{"compound": "diamond cubic silicon", "system": "Au_{Si}–N_{Si} pair, charge +1, Cs symmetry, local vibrational mode: the 2nd highest of 2", "method": "r2SCAN", "harmonic wavenumber [cm-1]": 638, "harmonic wavenumber (64-site cell, one k-point) [cm-1]": 640, "harmonic wavenumber (¹⁵N in place of ¹⁴N at the defect's N) [cm-1]": 622, "harmonic wavenumber (³⁰Si in place of ²⁸Si at a Si 1.86 Å from the defect's N) [cm-1]": 636}